Formula, Space group, Case, Theory, Remark, Result
Sn2S3Se, P3m1, "Cl substituting for S (site 1 of 3), 1 in 12", PBE+D3(BJ), -, a 3.732 angstrom; cell length c 11.71 angstrom; avg. dopant–NN distance (3 neighbors) 2.771 angstrom; lattice volume change on a per-atom basis 1.111 %
diamond cubic silicon, Fd-3m, "(001) surface plane, H-capped slab of thickness 8.2 Å", HSE06, -, electron affinity (EA) 3.41 eV
cubic HfAl2, Fd-3m, "gold incorporated on the aluminum sublattice, 25% Au doping", r2SCAN, -, a 7.441 angstrom; avg. dopant–NN distance (6 neighbors) 2.615 angstrom; lattice volume change on a per-atom basis 0.651 %
CsK3Pb2O6, Pm, -, LDA, doubtful, hole effective mass m_h* harmonically averaged over directions 2.124 m_0
Ga4AlAs4Sb, Cm, "(010) surface, 8.2 Å film", PBE, doubtful: it includes the strain energy of another functional's geometry, surface energy σ 0.57 J/m^2
Heusler TiRu2Al, -, -, r2SCAN, doubtful, DOS near E_F (about ±0.4 eV) 0.706 states/eV per atom
VN, F-43m, "(110) surface, 7.7 Å film", PBE, -, surface energy σ 1.47 J/m^2
BaAgAs, P63/mmc, "(11-20) surface, 9.0 Å film", optB88-vdW, doubtful: it includes the strain energy of another functional's geometry, surface energy σ 0.85 J/m^2